Simulation summary

orthorhombic Ba5In4Te4S7 (space group Imm2) by r2SCAN+rVV10 → Ba rms displacement from equilibrium along a, ⟨u_a²⟩^(1/2), at 298 K 0.102 angstrom, u_rms(Ba) along b at 298 K 0.122 angstrom, square root of the c-axis mean-square displacement (MSD) of Ba at 298 K 0.125 angstrom, In rms displacement from equilibrium along a, ⟨u_a²⟩^(1/2), at 298 K 0.109 angstrom, u_rms(In) along b at 298 K 0.121 angstrom, square root of the c-axis mean-square displacement (MSD) of In at 298 K 0.121 angstrom
tetragonal YAgCr2O8 (space group I-4) by r²SCAN → square root of the c-axis mean-square displacement (MSD) of Ag at 298 K 0.098 angstrom, rms displacement of Ag perpendicular to c at 298 K 0.109 angstrom, square root of the c-axis mean-square displacement (MSD) of Y at 298 K 0.077 angstrom, rms displacement of Y perpendicular to c at 298 K 0.077 angstrom, square root of the c-axis mean-square displacement (MSD) of Cr at 298 K 0.081 angstrom, rms displacement of Cr perpendicular to c at 298 K 0.072 angstrom
Ir3Si2 (space group P-3m1) by r²SCAN → square root of the c-axis mean-square displacement (MSD) of Ir at 298 K 0.057 angstrom, rms displacement of Ir perpendicular to c at 298 K 0.055 angstrom, square root of the c-axis mean-square displacement (MSD) of Si at 298 K 0.069 angstrom, rms displacement of Si perpendicular to c at 298 K 0.062 angstrom
hexagonal Sr3MnN3 (space group P63/m) by r²SCAN → square root of the c-axis mean-square displacement (MSD) of Sr at 298 K 0.084 angstrom, rms displacement of Sr perpendicular to c at 298 K 0.095 angstrom, square root of the c-axis mean-square displacement (MSD) of Mn at 298 K 0.077 angstrom, rms displacement of Mn perpendicular to c at 298 K 0.077 angstrom, square root of the c-axis mean-square displacement (MSD) of N at 298 K 0.098 angstrom, rms displacement of N perpendicular to c at 298 K 0.096 angstrom
orthorhombic TaRh2 (space group Pnma) by r²SCAN → Ta rms displacement from equilibrium along a, ⟨u_a²⟩^(1/2), at 298 K 0.063 angstrom, u_rms(Ta) along b at 298 K 0.064 angstrom, square root of the c-axis mean-square displacement (MSD) of Ta at 298 K 0.064 angstrom, Rh rms displacement from equilibrium along a, ⟨u_a²⟩^(1/2), at 298 K 0.068 angstrom, u_rms(Rh) along b at 298 K 0.067 angstrom, square root of the c-axis mean-square displacement (MSD) of Rh at 298 K 0.069 angstrom
orthorhombic CaIn2Se4 (space group Cccm) by r2SCAN+rVV10 → Ca rms displacement from equilibrium along a, ⟨u_a²⟩^(1/2), at 298 K 0.152 angstrom, u_rms(Ca) along b at 298 K 0.139 angstrom, square root of the c-axis mean-square displacement (MSD) of Ca at 298 K 0.120 angstrom, In rms displacement from equilibrium along a, ⟨u_a²⟩^(1/2), at 298 K 0.091 angstrom, u_rms(In) along b at 298 K 0.131 angstrom, square root of the c-axis mean-square displacement (MSD) of In at 298 K 0.129 angstrom
hexagonal Ba3GaN3 (space group P63/m) by r²SCAN → square root of the c-axis mean-square displacement (MSD) of Ba at 298 K 0.103 angstrom, rms displacement of Ba perpendicular to c at 298 K 0.108 angstrom, square root of the c-axis mean-square displacement (MSD) of Ga at 298 K 0.094 angstrom, rms displacement of Ga perpendicular to c at 298 K 0.098 angstrom, square root of the c-axis mean-square displacement (MSD) of N at 298 K 0.127 angstrom, rms displacement of N perpendicular to c at 298 K 0.111 angstrom
CsGdCdTe3 (space group Cmcm) by r2SCAN+rVV10 → Cs rms displacement from equilibrium along a, ⟨u_a²⟩^(1/2), at 298 K 0.149 angstrom, u_rms(Cs) along b at 298 K 0.145 angstrom, square root of the c-axis mean-square displacement (MSD) of Cs at 298 K 0.188 angstrom, Gd rms displacement from equilibrium along a, ⟨u_a²⟩^(1/2), at 298 K 0.103 angstrom, u_rms(Gd) along b at 298 K 0.136 angstrom, square root of the c-axis mean-square displacement (MSD) of Gd at 298 K 0.106 angstrom
monoclinic RbLiSO4 (lithium rubidium sulphate) (space group P21/c) by r²SCAN → S rms displacement from equilibrium along a, ⟨u_a²⟩^(1/2), at 298 K 0.110 angstrom, u_rms(S) along b at 298 K 0.111 angstrom, square root of the c-axis mean-square displacement (MSD) of S at 298 K 0.110 angstrom, O rms displacement from equilibrium along a, ⟨u_a²⟩^(1/2), at 298 K 0.145 angstrom, u_rms(O) along b at 298 K 0.162 angstrom, square root of the c-axis mean-square displacement (MSD) of O at 298 K 0.160 angstrom
trigonal ZnPdTeO6 (space group P-31c) by r²SCAN → square root of the c-axis mean-square displacement (MSD) of O at 298 K 0.078 angstrom, rms displacement of O perpendicular to c at 298 K 0.073 angstrom
triclinic SrSe2O5 (strontium diselenite) (space group P-1) by r²SCAN → Sr rms displacement from equilibrium along a, ⟨u_a²⟩^(1/2), at 298 K 0.095 angstrom, u_rms(Sr) along b at 298 K 0.101 angstrom, square root of the c-axis mean-square displacement (MSD) of Sr at 298 K 0.102 angstrom, Se rms displacement from equilibrium along a, ⟨u_a²⟩^(1/2), at 298 K 0.102 angstrom, u_rms(Se) along b at 298 K 0.105 angstrom, square root of the c-axis mean-square displacement (MSD) of Se at 298 K 0.103 angstrom
2H-lanthanum(II) bromide by r2SCAN+rVV10 → square root of the c-axis mean-square displacement (MSD) of La at 298 K 0.126 angstrom, rms displacement of La perpendicular to c at 298 K 0.101 angstrom, square root of the c-axis mean-square displacement (MSD) of Br at 298 K 0.117 angstrom, rms displacement of Br perpendicular to c at 298 K 0.132 angstrom
La3YFe4O12 (space group Pm) by r2SCAN+U → Fe rms displacement from equilibrium along a, ⟨u_a²⟩^(1/2), at 298 K 0.063 angstrom, u_rms(Fe) along b at 298 K 0.062 angstrom, square root of the c-axis mean-square displacement (MSD) of Fe at 298 K 0.064 angstrom, O rms displacement from equilibrium along a, ⟨u_a²⟩^(1/2), at 298 K 0.079 angstrom, u_rms(O) along b at 298 K 0.081 angstrom, square root of the c-axis mean-square displacement (MSD) of O at 298 K 0.082 angstrom
orthorhombic BaCaPb (space group Pnma) by r²SCAN → Ba rms displacement from equilibrium along a, ⟨u_a²⟩^(1/2), at 298 K 0.127 angstrom, u_rms(Ba) along b at 298 K 0.133 angstrom, square root of the c-axis mean-square displacement (MSD) of Ba at 298 K 0.131 angstrom, Ca rms displacement from equilibrium along a, ⟨u_a²⟩^(1/2), at 298 K 0.126 angstrom, u_rms(Ca) along b at 298 K 0.117 angstrom, square root of the c-axis mean-square displacement (MSD) of Ca at 298 K 0.123 angstrom
rhombohedral SrMg3(CO3)4 (space group R32) by r²SCAN → square root of the c-axis mean-square displacement (MSD) of O at 298 K 0.113 angstrom, rms displacement of O perpendicular to c at 298 K 0.093 angstrom
Ag2CdSnTe3S (space group Cm) by r2SCAN+rVV10 → S rms displacement from equilibrium along a, ⟨u_a²⟩^(1/2), at 298 K 0.130 angstrom, u_rms(S) along b at 298 K 0.151 angstrom, square root of the c-axis mean-square displacement (MSD) of S at 298 K 0.132 angstrom